Simulation summary

As2 Ga1 In2 P1 in P3m1 was studied in DFT (PBEsol), where its average volume per atom equals 25 Å³/atom.